| Compound | Space group | Case | Functional | Remark | Result |
|---|---|---|---|---|---|
| HCOO/Pt(111) | - | - | r2SCAN+rVV10//rev-vdW-DF2 | the same calculation in rev-vdW-DF2 missed its lab check | energy of formation from H2O(g), CH4(g) and H2(g) 1.74 eV |
| solution-phase exchange [MoO2(O2)(OH)]⁻ + H2O2 ⇄ [MoO(O2)2(OH)]⁻ + H2O (solvent: water) | - | ligand, in any protonation state: peroxide | LC-ωPBE-D3(BJ)/SMD//B3LYP-D4 with no outer waters | not checked against measurements, and ωB97M-V/SMD's mean absolute error on binding constants is 8.1 log units | log K at 25 °C 4.6 |
| amorphous In-Ga-Zn oxide (In:Ga:Zn = 2:1:1) | - | Zn atom (bonded to 4 O; 3.56 Å from the defect) at an O vacancy (charge +2; the missing O was bonded to 2 In and 2 Ga; nearest metals In at 2.2 Å, In at 2.5 Å, Ga at 2.5 Å, Ga at 2.6 Å and In at 3.0 Å) | HSE06 on r2SCAN geometries | such values missed their lab check; a learned potential made the glass; includes a lasting rearrangement of the glass | ⁶⁷Zn quadrupolar coupling constant C_Q 14.4 MHz |
| first transition state in the aqueous cleavage of the Al-O bond of Al(OH)2(H2O)-OSi(OH)3 (a cluster model of a silicate of Al) by NH2OH (by its O) | - | 3 further explicit waters, etchant at 1 mol/L, a path on which the metal first binds the new group; at this point: Al-O forms | ωB97M-V/SMD//B3LYP-D4 | - | Al-O Wiberg bond order (bond to the leaving group) 0.57; partial charge on the central Al from IAO population analysis 1.50 e; intrinsic atomic orbital (IAO) charge of the departing oxygen -1.07 e; WBI of the forming Al–O bond 0.12 |
| amorphous In-Zn oxide (In:Zn = 1:3) | - | O atom (bonded to 2 In and 3 Zn; 3.86 Å from the defect) at interstitial H (charge +1; as a hydroxyl; nearest metals Zn at 2.5 Å, In at 2.6 Å, Zn at 2.6 Å, Zn at 2.6 Å and Zn at 2.6 Å) | r²SCAN | not checked against measurements; a learned potential made the glass; without the cell's charged background, about 0.2 eV higher per unit of positive charge; with the core hole its sign may differ | O 1s XPS binding energy shift (initial-state approximation) referenced to the mean of all O sites in the defect-free film 0.51 eV; change in the atom's initial-state O 1s binding energy on introducing the defect 0.22 eV |
| gas-phase dissociative electron attachment e⁻ + GeMe3(OiPr) → GeMe3 + OiPr⁻ | - | - | B2GP-PLYP-D3(BJ)//ωB97X-D3(BJ) | not checked against measurements | 0 K thermochemical threshold energy 2.37 eV |
| L12 LuPd3 | - | geometry optimized at the r²SCAN level | HSE06 | - | ρλ at constant λ 15.9 ×10⁻¹⁶ Ω m² |
| gas-phase dissociation SiI(NMe2)3⁻ → SiI(NMe2)2 + NMe2⁻ | - | - | ωB97M-V//ωB97X-D3(BJ) | not checked against measurements; the ion is at best metastable; a dipole-bound anion wouldn't show in this basis | energy change on dissociation at 0 K 3.40 eV |
| gas-phase dissociation Sn(OMe)2 → Sn(OMe) + OCH3 | - | - | r2SCAN-D4//ωB97X-D3(BJ) | not checked against measurements | dissociation energy at 0 K 3.36 eV |
| InGaZnO4 quenched into the amorphous state at 3 K ps⁻¹ | - | Zn atom (neighbours O at 1.97, 2.00, 2.03 and 2.06 Å; nearest metal Zn at 2.78 Å), sample 4, generated by quenching, no defect introduced | HSE06 ΔSCF on r2SCAN geometries | not checked against measurements; a learned potential made the glass | Zn 2p BE shift vs. mean Zn BE of the defect-free film 0.30 eV |
| Cu(100) surface carrying 15.8 adsorbed chlorine atoms per nm², with no termination before adsorption | - | reaction Cl(g) → Cl(surface), surface unit cell of 1.01 nm² | RPBE//r2SCAN+rVV10 | r2SCAN+rVV10 missed its lab check; a rebuilt layer, which a real surface needn't reach | mean reaction energy between zero coverage and this coverage -2.37 eV |
| P42/nmc tetragonal ZrO2:(Ta,N), Ta on 12.5% of cation sites, N on 6.25% of anion sites | - | relaxed lattice parameters and positions (zero stress), one Zr28Ta4O60N4 SQS, no configurational averaging | r2SCAN+rVV10 | this method missed its lab check | energy relative to the polar orthorhombic Pca2_1 phase 33.2 meV per formula unit |
| SiO2 in the amorphous state | - | reaction Si-O + CH3OH → Si-OCH3 + H-O of one molecule with one Si-O bond, attack at the Si of one SiO4 unit, 1.61 Å bond taken as typical, leaving O shared by 2 Si with a bridging angle of 158° | rev-vdW-DF2 on r2SCAN+rVV10 geometries | not checked against measurements; a learned potential made the glass | pre-reactive complex energy relative to the separated reactants (free molecule and empty glass) -0.18 eV |
| gas-phase dissociative electron attachment e⁻ + GeH2(iPr) → GeH2⁻ + iPr | - | - | r2SCAN-D4//ωB97X-D3(BJ) | not checked against measurements | 0 K thermochemical threshold energy 0.56 eV |
| α-Al2O3 | R-3c | S on O's site, net spin 1 μB at charge +3 and 0 μB at charge +2, in a metastable form at charge +3 | HISS | one charge is never the lowest (negative U); such values missed their lab check | structural relaxation energy of the q = +3 state from the atomic positions of the q = +2 state 1.49 eV; S (q = +3, from the q = +2 geometry) 31; 1D effective phonon energy ħΩ, charge +3, +3/+2 CCD 39 meV; structural relaxation energy of the q = +2 state from the atomic positions of the q = +3 state 2.10 eV; S (q = +2, from the q = +3 geometry) 41; 1D effective phonon energy ħΩ, charge +2, +3/+2 CCD 45 meV |
| ligand-exchange equilibrium [HfF(OH)3(H2O)2] + HF ⇌ [HfF2(OH)2(H2O)2] + H2O in water | - | - | ωB97M-V/C-PCM//B3LYP-D4 with no outer waters | not checked against measurements, and ωB97M-V/SMD's mean absolute error on binding constants is 8.1 log units | log K at 25 °C 11.2 |
| polar orthorhombic (Pca21) ZrO2 with Ti on 6.25% of the cation sites | - | (001) film at -3% biaxial strain, one quasi-random Zr30Ti2O64 cell | r2SCAN+rVV10 | not checked against measurements | tr(ε^S)/3 (static, relative) 24.4; clamped out-of-plane dielectric constant of the film (static) 27.4; ε∞ (mean) 5.20; clamped static relative permittivity along a (long axis) 20.9; κ along b (static, fixed strain) 24.8; static dielectric tensor component ε33 at fixed strain, with 3 along the polar axis c 27.4 |
| Si(100)-(2×1):H with one H per dimer atom | - | dicarbonyl(methylcyclopentadienyl)(nitrosyl)molybdenum adsorbed, 1.18 nm² surface unit cell | transition-state theory on HSE06-D3(BJ)//r2SCAN+rVV10 | not checked against measurements | log10[k_des,mol (s⁻¹)] at 150 °C 10.7; log10[k_des,mol (s⁻¹)] at 250 °C 12.0; log10[k_des,mol (s⁻¹)] at 350 °C 12.9 |
| reaction CrOF4(g) → CrOF3(g) + F(g) | - | - | B2GP-PLYP-D3(BJ)//ωB97X-D3(BJ) | not checked against measurements; the double hybrid and the other functionals disagree; spin-contaminated | dissociation energy at 0 K 4.04 eV |
| gas-phase reaction Ir(iPr-amd)(cod) → Ir(iPr-amd) + cod | - | cod: 1,5-cyclooctadiene, iPr-amd: N,N'-diisopropylacetamidinato | PBE0-D3(BJ) | not checked against measurements | enthalpy of bond dissociation at 298 K 479.4 kJ mol⁻¹; reaction entropy at 298 K and 1 bar 235 J/(mol K) |
| benzene adsorbed on bare TiN(100) | - | molecular adsorption, coverage 0.86 nm⁻² | r2SCAN+rVV10 | this method missed its lab check | adsorption energy E_ads (negative = exothermic) -0.78 eV |
| Mo | Im-3m, no. 229 | freestanding [111]-oriented nanowire, 2.11 nm in diameter,, 61 atoms/cell, 300 K, I ∥ wire axis | r²SCAN | not checked against measurements; the k-mesh may miscount a channel | Sharvin conductance 53.3 G₀; G_ballistic/A 1.18 ×10¹⁵ S/m²; ballistic conductance per unit area normalised by its bulk value 0.980; ratio of electrical conductivity to that of the bulk for a common constant relaxation time 0.695 |
| the aqueous reaction HCl + Zn(OH)(OSn(OH)3)(H2O)2 → SnCl(OH)3 + Zn(OH)2(H2O)2 | - | undissociated molecules at 1 mol/L in pure water, no explicit solvent | ωB97M-V/SMD//B3LYP-D4 | checked against only a few measurements | G(products) − G(reactants) at 25 °C -55.7 kJ mol⁻¹; electronic energy of reaction -29.7 kJ mol⁻¹ |
| BCl3 on an initially clean (110) surface of InP | - | molecular adsorption, coverage 0.68 nm⁻² | r2SCAN+rVV10 | - | deformation energy of the substrate 0.41 eV; adsorbate preparation energy 1.87 eV; interaction energy of the deformed adsorbate and surface -3.73 eV; change in nonlocal dispersion energy on adsorption -0.34 eV; adsorption-induced change in zero-point energy 0.00 eV; largest harmonic wavenumber of the adsorbed species 733 cm^-1 |
| Ir(acac)3 adsorbed on Ir(111) precovered with 3.7 NH per nm² | - | 1.61 nm² cell, acac: acetylacetonate | RPBE//rev-vdW-DF2 | the same calculation in rev-vdW-DF2 missed its lab check on clean surfaces; the search may have missed a lower arrangement of the layer; it binds differently on the clean surface | E_ads − E_ads(clean surface), positive if weaker -1.18 eV |
| Ru(PF2)2(PF3)2* fragmentation step giving Ru(PF2)(PF3)2* + PF2* on an Ru(0001) slab | - | - | harmonic transition-state theory on optB88-vdW//rev-vdW-DF2 | the same calculation in rev-vdW-DF2 missed its lab check on barriers | log10 of the forward rate constant in s⁻¹ at 200 °C 10.0; log10 of the forward rate constant in s⁻¹ at 300 °C 10.5; log10 of the forward rate constant in s⁻¹ at 400 °C 10.8; lg(k_rev/s⁻¹) at 300 °C, site-normalised, unit coverages 10.9 |
| gaseous ScMe2 | - | name: dimethylscandium | ωB97X-D3(BJ) | - | Hirshfeld atomic charge of Sc 0.56 e; Hirshfeld group charge of each methyl ligand -0.28 e; net Hirshfeld spin population at the Sc site 0.95; Hirshfeld spin on each CH₃ ligand 0.02 |
| dicobalt hexacarbonyl tert-butylacetylene adsorbed on hydroxylated monoclinic ZrO2(-111), with 4.5 bridging OH per nm² | - | molecular adsorption, coverage 0.75 nm⁻² | RPBE-D3//r2SCAN+rVV10 | not checked against measurements; at best metastable, as a reacted form is lower in r2SCAN+rVV10 | adsorption energy E_ads (negative = exothermic) -1.00 eV |
| an isolated pair of neutral Li and Kr atoms | - | lowest electronic state found, relative to the separate atoms | scalar-relativistic r2SCAN | not checked against measurements | E_int at R = 0.1 Å 7567.5 eV; E_int at R = 0.125 Å 5254.8 eV; E_int at R = 0.15 Å 3807.0 eV; E_int at R = 0.2 Å 2182.9 eV; E_int at R = 0.25 Å 1378.3 eV; E_int at R = 0.3 Å 940.7 eV |
| hydroxylated (-111) surface of monoclinic HfO2, with 2.3 terminal OH, 2.3 bridging OH and 2.3 H2O per nm² | - | etch step *Hf + *OH + HF(g) + H2O(g) → *Hf-F + H2O(g) + H2O(g) (HF turning OH into H2O, with H2O as the proton's relay), surface unit cell of 1.31 nm² | rev-vdW-DF2//r2SCAN+rVV10 | not checked against measurements; a better way to the gas may need less | total desorption energy of both gaseous products 1.71 eV |
| gaseous bis(1-dimethylamino-2-methyl-2-propoxo)tin (Sn(dmamp)2) | - | C atom (bonded to O and 3 C; one of 2 alike), isolated molecule | RPBE ΔSCF on r2SCAN+rVV10 geometries | - | vacuum-referenced C 1s core-level binding energy calibrated against one experimental peak 291.05 eV; XPS chemical shift of C 1s vs. C bonded to 4 H in CH4(g) 0.21 eV |
| an isolated pair of neutral Be and Kr atoms | - | lowest electronic state found, the interaction energy over the bare nuclei's repulsion | scalar-relativistic r2SCAN | not checked against measurements | V(r)/[Z₁Z₂e²/(4πε₀r)] at a separation of 2.4 Å 0.000781; V(r)/[Z₁Z₂e²/(4πε₀r)] at a separation of 2.6 Å 0.000537; V(r)/[Z₁Z₂e²/(4πε₀r)] at a separation of 2.8 Å 0.000357; V(r)/[Z₁Z₂e²/(4πε₀r)] at a separation of 3 Å 0.000228; V(r)/[Z₁Z₂e²/(4πε₀r)] at a separation of 3.25 Å 0.000119; V(r)/[Z₁Z₂e²/(4πε₀r)] at a separation of 3.5 Å 5.52e-05 |